Computed values

| compound | space group | method | negative of the ratio of the real to the imaginary part of the permittivity at 555 nm | power reflection coefficient at 555 nm [%] |
|---|---|---|---|---|
| BaLa2O2 | No. 139 | r²SCAN | 0.10 | 30 |